DFT results

MgZnO2 (P3m1), (11-20) surface, 8.2 Å film; DFT (LDA); electron affinity χ 4.1 eV